Calculated properties

crystal & symmetry & system & method & result \\
\hline
AgZr2Sn & I4/mmm & - & DFT (PBEsol) & lowest optical phonon frequency at Γ (imaginary shown as negative) 106.7 cm⁻¹; ab-plane electron-phonon resistivity at 300 K 23.37 uOhm cm; phonon resistivity ρ$_{ph}$ parallel to c at T = 300 K 77.76 uOhm cm; dimensionless electron–phonon coupling λ$_{el}$-ph 0.440; electron MFP at 300 K 4.176 nm \\
MgYCu$_{4}$ & F$\bar{4}$3m, cubic & - & hybrid DFT (HSE06) & lowest optical phonon frequency at Γ (imaginary shown as negative) 116.7 cm⁻¹ \\
BaCaAs2 & P-6m2 & -1% uniaxial strain along [1-100] & hybrid DFT (HSE06) & lowest optical phonon frequency at Γ (imaginary shown as negative) 100.4 cm⁻¹ \\
Mg3ZnSe4 & Amm2 & +1% biaxial strain in the (010) plane & DFT (PBEsol) & lowest optical phonon frequency at Γ (imaginary shown as negative) 24.31 cm⁻¹; orientationally averaged electronic relative permittivity ε$_{r}$,∞ 5.090; mean long-wavelength refractive index 2.256 \\